| Formula | Space group | System | Functional | Remark | Result |
|---|---|---|---|---|---|
| Rh₃Cu₂In | P4/mmm | - | r²SCAN+D3(BJ) | - | magnetic moment 0.28 μB/atom |
| Sr₂InO₃F | P4/nmm | - | r2SCAN | - | V/N 15.7 Å³/atom |
| AcCuTeO₆ | P312 | shear strain of +3.6% between the [112̄0] and [0001] directions | mBEEF | - | magnetic moment 0.22 μB/atom |
| VNiIrPt | Pmmm | - | MS-B86bl | - | magnetic moment 0.27 μB/atom |
| Ni3In2Ge | P6/mmm | - | OFR2 | - | V/N 15.8 Å³/atom |
| Sr₂Al₂Si₂P₃N₃ | P1 | - | PBEsol | - | computed band gap 1.53 eV |
| AgInSnTe₄ | I4̄ | - | r2SCAN | - | a 6.316 Å; c 12.36 Å; mass per unit volume 5.739 g/cc; average nearest-neighbor distance ⟨d_NN⟩ 2.795 Å |
| BaFeRhP₂ | I4̄m2 | - | BLYP | doubtful: it includes the strain energy of another functional's geometry | E_f -0.80 eV atom⁻¹ |
| NaAlAsH | P6₃mc | fixed NaAlPH cell | r2SCAN | - | min. optical phonon freq. at Γ (imag. as negative) 67.06 cm^-1 |
| Ta₂Ru₂IrCo₃ | C2/m | - | r2SCAN | - | E_f -0.19 eV atom⁻¹ |
| MgGa2GeN4 | I-42m | - | BEEF-vdW | - | V/N 12.0 Å³/atom |
| Ca2Cu2AsSb | P-6m2 | +2.4% biaxial strain in the (10-10) plane | MACE-MPA-0 (machine-learned potential) | - | strain energy 7.730 meV atom⁻¹; mean in-plane stress (negative in compression) 2.243 GPa |